Q: What does r2SCAN meta-GGA give for Zr (space group R-3m)?
A: The L* value is 81, the a* is 1, the CIE 1976 b* coordinate is 1 and the chroma C* is 1.

Q: What does r2SCAN+rVV10 give for intermetallic La$_{5}$SnBi$_{4}$ (space group I4/m, #87)?
A: The L* value is 65, the a* is 2, the CIE 1976 b* coordinate is -4 and the chroma C* is 4.

Task: estimate the r2SCAN meta-GGA result for intermetallic Sr$_{3}$Au$_{9}$Ga$_{2}$ (space group Immm, #71).
Answer: L* value 84, a* -2, CIE 1976 b* coordinate 5 and chroma C* 6

Q: What does r2SCAN meta-GGA give for AgBr$_{2}$F$_{4}$Pt (space group C2/m, #12)?
A: The L* value is 54, the a* is 7, the CIE 1976 b* coordinate is 7 and the chroma C* is 10.

Task: estimate the r2SCAN meta-GGA result for barium magnesium gold arsenide (Ba$_{2}$MgAu$_{3}$As$_{4}$) (space group P$\bar{4}$m2, #115).
Answer: L* value 68, a* -1, CIE 1976 b* coordinate -1 and chroma C* 1

Task: estimate the r2SCAN meta-GGA result for intermetallic La$_{3}$Pd$_{7}$Ga$_{2}$ (space group I4/mmm, #139).
Answer: L* value 74, a* 0.00, CIE 1976 b* coordinate 1 and chroma C* 1

Q: What does r2SCAN meta-GGA give for SmCo2B2 (space group I4/mmm)?
A: The L* value is 75, the a* is 0.00, the CIE 1976 b* coordinate is 9 and the chroma C* is 9.

Task: estimate the r2SCAN meta-GGA result for AsGeLaNi$_{2}$ (space group P4/nmm, #129).
Answer: L* value 72, a* -1, CIE 1976 b* coordinate 5 and chroma C* 6